Task: estimate the PBE result for a sheet of NbO2.
Answer: work function 7.1 eV

Task: estimate the PBEsol result for a two-dimensional crystal of NbW2S6 (ε_biax = +2% in plane).
Answer: work function 5.8 eV